DFT results

cyclo-CH(O)CH2CH2CHCHCH adsorption structure on Ru(10-15) by optB88-vdW//rev-vdW-DF2 (remark: the same calculation in rev-vdW-DF2 missed its lab check) → reaction energy to form it from the gases H2O, CH4 and H2 4.00 eV
SiFCH3 on Co/Si-terminated CoSi(100) by rev-vdW-DF2 (remark: this method missed its lab check) → E_form using CH4, SiH4, HF and H2 gases as references -1.74 eV
Rh(CO)/Rh(211) by RPBE//rev-vdW-DF2 (remark: the same calculation in rev-vdW-DF2 missed its lab check) → formation energy taking Rh(s), CH4(g), H2O(g) and H2(g) as the reference states 1.35 eV
cyclo[CCHCHCHCH] adsorbate on the Ni-terminated δ-Ni2Si(100) facet (axes b < a < c) by r²SCAN+rVV10//rev-vdW-DF2 (remark: the same calculation in rev-vdW-DF2 missed its lab check) → formation energy referenced to gas-phase CH4 and H2 5.96 eV
interstitial O in non-crystalline In-Ga oxide of metal ratio In:Ga = 1:5, at a site where it rests at charge 0 as a peroxide ion, with O bonded to Ga at 2.00 Å, Ga at 2.02 Å, and O bonded to Ga at 1.86 Å, In at 2.52 Å, Fermi level at the conduction band minimum, against ½O2 by DD-PBE0 (remark: a learned potential made the glass; not checked against measurements, and a related check on crystals missed; a single hole may be bound too weakly; one site in one model) → defect formation energy, q = -1 -0.18 eV
CF3C(O)CC(CF)O on the Al-terminated (001) surface of θ-phase CuAl2 by RPBE//rev-vdW-DF2 (remark: the same calculation in rev-vdW-DF2 missed its lab check; the surface itself rearranges; some starts fell apart, so it may be short-lived) → E_form using H2O, CH4, HF and H2 gases as references 9.94 eV
N_O in amorphous In-Ga-Zn-O (In:Ga:Zn = 1:4:1), EF = EC, relative to ½N2 and ½O2, O site bonded in the pristine host to Ga at 1.85, 1.90 and 2.13 Å and Zn at 2.20 Å by HISS (remark: a learned potential made the glass; not checked against measurements, and a related check on crystals missed; one site in one model; includes a lasting rearrangement of the glass) → defect formation energy, q = +1 5.98 eV
SiN(CH3)2(ads) on Mo5Si3(110) with Si termination by RPBE//rev-vdW-DF2 (remark: the same calculation in rev-vdW-DF2 missed its lab check) → E_form using CH4, NH3, SiH4 and H2 gases as references 1.59 eV